Simulation summary

DFT-PBEsol run on FrK₂NbO₄ (space group I4̄2m, no. 121), neutral native Fr interstitial (Frᵢ), 32-atom supercell, referenced to the pure elements finished: energy of formation = 3.11 eV
SCAN+rVV10 run on GaAl₄P₂Sb₃ (space group Imm2, no. 44), neutral Sb monovacancy (V_Sb) (next to 4 Al), 30-atom supercell, referenced to the pure elements (remark: doubtful: it includes the strain energy of another functional's geometry) finished: energy of formation = 3.50 eV
DFT-PBEsol run on Ce5Fe2B6 (space group R-3m), neutral Ce vacancy (14-fold site), 52-atom cell, from the pure elements (remark: doubtful: this method may have relaxed the cell to another structure than the given one) finished: energy of formation = 2.66 eV
r²SCAN+D3(BJ) run on Pd6Cu2Ge (space group P-62m), neutral Cu-on-Pd antisite (13-fold site), 27-atom cell, from the pure elements (remark: doubtful: it includes the strain energy of another functional's geometry) finished: energy of formation = 0.29 eV
hybrid DFT (HSE06) run on Y₃N₂ (space group R3̄m, no. 166), neutral native N interstitial (Nᵢ), nitrogen-rich, 35 atoms/cell (remark: doubtful: it includes the strain energy of another functional's geometry) finished: energy of formation = -3.04 eV
TM run on Ca2Pt3Cu (space group R-3m), neutral Ca-on-Pt antisite, 24-atom cell, from the pure elements (remark: doubtful: it includes the strain energy of another functional's geometry) finished: energy of formation = 2.27 eV
rVV10 run on WMoS₃Se (space group Imm2, no. 44), neutral Mo monovacancy (V_Mo) (site 2 of 2), 24-atom supercell, referenced to the pure elements (remark: doubtful) finished: energy of formation = 6.08 eV
DFT (LDA) run on Hf₂ZnC (space group R3̄m, no. 166), neutral C monovacancy (V_C), 28-atom supercell, referenced to the pure elements (remark: doubtful: it includes the strain energy of another functional's geometry) finished: energy of formation = 3.34 eV
hybrid DFT (HSE06) run on Pb₂Sn₈Se₅Te₅ (space group P1, no. 1), neutral Sn on the Pb site (Sn_Pb) (next to 6 Se), 40-atom supercell, referenced to the pure elements (remark: doubtful: it includes the strain energy of another functional's geometry) finished: energy of formation = 0.46 eV
SevenNet-0 (machine-learned potential) run on NaTlO₂ (space group P6₃/mmc, no. 194), neutral Na monovacancy (V_Na), 32-atom supercell, referenced to the pure elements finished: energy of formation = 2.92 eV
DFT (r2SCAN) run on Zr₄Sn₂CN (space group P3̄m1, no. 164), neutral Sn on the Zr site (Sn_Zr) (next to 3 C), 32-atom supercell, referenced to the pure elements finished: energy of formation = 4.48 eV
DFT-PBEsol run on Ta₂Mo₃S₁₀, neutral Mo on the Ta site (Mo_Ta) (site 2 of 2) in a sheet, 30-atom supercell, referenced to the pure elements (remark: doubtful: it relaxed to a cell whose proportions differ from the given one's by over 8%) finished: energy of formation = 0.44 eV
DFT-PBEsol run on Sr₂PtI (space group P2₁/m, no. 11), neutral Sr monovacancy (V_Sr) (7-fold site), 32-atom supercell, referenced to the pure elements finished: energy of formation = 1.74 eV
hybrid DFT (HSE06) run on CdHg₃ZnSe₅ (space group Imm2, no. 44), neutral Hg monovacancy (V_Hg) (site 1 of 3), 30-atom supercell, referenced to the pure elements (remark: doubtful: it includes the strain energy of another functional's geometry) finished: energy of formation = 3.09 eV
r²SCAN+D4 run on alpha-quartz SiO₂, neutral O monovacancy (V_O), oxygen-rich, 27 atoms/cell (remark: doubtful: it includes the strain energy of another functional's geometry) finished: energy of formation = 5.89 eV
PET-OMat-S (machine-learned potential) run on V₃Sn (space group P4/mmm, no. 123), neutral vanadium monovacancy (v_V) (site 1 of 2), vanadium-rich, 32 atoms/cell finished: energy of formation = 2.10 eV
DFT (r2SCAN) run on MnPtCu₂ (space group P4/mmm, no. 123), neutral Pt monovacancy (V_Pt), 32-atom supercell, referenced to the pure elements finished: energy of formation = 2.59 eV
DFT (r2SCAN) run on InAl₂As₂Sb (space group P3m1, no. 156), neutral Sb monovacancy (V_Sb) (next to 4 In), 48-atom supercell, referenced to the pure elements (remark: doubtful) finished: energy of formation = 0.86 eV
DFT (LDA) run on Hf3Rh3Ni2B (space group P-62m), neutral Hf-on-Rh antisite, 27-atom cell, from the pure elements (remark: doubtful: it includes the strain energy of another functional's geometry) finished: energy of formation = 1.48 eV
rVV10 run on HfZrS₃Te (space group P3̄m1, no. 164), neutral S monovacancy (V_S) (site 2 of 3), 36-atom supercell, referenced to the pure elements finished: energy of formation = 4.08 eV
DFT (r2SCAN) run on FeNi2InC (space group P4/mmm), neutral C vacancy, 30-atom cell, from the pure elements (remark: not the ground state) finished: energy of formation = 0.57 eV
DFT (r2SCAN) run on KNaSmNbO₅ (space group P4/nmm, no. 129), neutral Na on the K site (Na_K), 36-atom supercell, referenced to the pure elements (remark: doubtful: the cells may be in different spin or electronic states, so their differences needn't come from the stated change) finished: energy of formation = 0.29 eV
DFT (LDA) run on MnCr₂GeSe₆ (space group R3, no. 146), neutral Cr monovacancy (V_Cr) (site 1 of 2), 30-atom supercell, referenced to the pure elements (remark: doubtful: it includes the strain energy of another functional's geometry) finished: energy of formation = 1.84 eV
DFT-PBEsol run on Cs2AgF5 (space group P4/mmm), neutral F vacancy (5-fold site), 32-atom cell, from the pure elements (remark: doubtful) finished: energy of formation = 1.54 eV
SCAN+rVV10 run on Sn2Ge5Si9 (space group P1), neutral Sn vacancy (next to 1 Ge and 3 Si), 32-atom cell, from the pure elements (remark: doubtful: it includes the strain energy of another functional's geometry) finished: energy of formation = 1.98 eV
PET-OMat-S (machine-learned potential) run on Cd3Zn2Se4Te (space group Imm2), neutral Cd vacancy (next to 2 Se and 2 Te), 30-atom cell, from the pure elements finished: energy of formation = 2.00 eV
DFT-PBEsol run on Hf2Se3 (space group P21/m), neutral Se vacancy (5-fold site), 30-atom cell, Se-rich (remark: doubtful: it relaxed to a cell whose proportions differ from the given one's by over 8%) finished: energy of formation = 4.13 eV
r²SCAN+rVV10 run on Ba₂VN₃ (space group Cmcm, no. 63), neutral N monovacancy (v_N) (5-fold site), 36-atom supercell, referenced to the pure elements finished: energy of formation = 2.77 eV
PET-MAD-S 1.6 (machine-learned potential) run on Ge₅Si₂C (space group Pm, no. 6), neutral interstitial F atom (Fᵢ), 32-atom supercell, referenced to the pure elements finished: energy of formation = -2.07 eV
MS0 run on La2AuSb4 (space group P-4m2), neutral Au vacancy, 28-atom cell, from the pure elements finished: energy of formation = 1.41 eV
DFT-PBEsol run on EuRhAl₄Si₂ (space group P4/mmm, no. 123), neutral Rh on the Si site (Rh_Si), 32-atom supercell, referenced to the pure elements finished: energy of formation = -1.17 eV
DFT-PBEsol run on Pd₅BiAs (space group P4/mmm, no. 123), neutral Bi on the Pd site (Bi_Pd) (11-fold site), 28-atom supercell, referenced to the pure elements finished: energy of formation = 2.02 eV